HSE06 on r2SCAN geometries gives interstitial H (charge 0; as H on metal; nearest metals Zn at 1.7 Å, Zn at 2.0 Å, Ga at 2.7 Å, Zn at 2.9 Å and In at 3.2 Å) in amorphous InGaZnO4 (remark: not checked against measurements; a learned potential made the glass; this form is never the stable one in HSE06) an overall ESR hyperfine broadening from In, Ga and H nuclei (standard deviation σ) of 17.9 mT, a square root of the second central moment of the full EPR spectrum due to In, Ga and H hyperfine interactions without the nucleus contributing most of 4.4 mT and a fractional spin participation ratio in a supercell of approximately 170 atoms of 0.032.